| formula | symmetry | system | functional | workfunction [eV] |
|---|---|---|---|---|
| MoTaSe4 | Pm | two-dimensional (2D) nanosheet, 2 layers thick | rVV10 | 5.58 |
| AlPtCa(100) slab | P4/nmm | slab thickness = 10.5 Å | GGA-PBEsol | 3.56 |
| Ba2Zn | I4/mcm | (101) surface, 8.2 Å film | GGA-PBEsol | 2.53 |
| Pd4Mo(10-11) slab | R-3m | slab thickness = 9.5 Å | HSE | 4.64 |